DFT results

compound  case  functional  remark  Co 4s character of the excess-electron orbital in the fragmented anion [%]  proportion of the fragmented anion's extra-electron orbital not accounted for by shells occupied in the isolated atoms [%]  r.m.s. radius of the captured electron's orbital in the anion after dissociation [angstrom]
gaseous CoCp(thf)  name: (cyclopentadienyl)(tetrahydrofuran)cobalt  ωB97M-V//ωB97X-D3(BJ)  the ion is at best metastable  76  19  2.2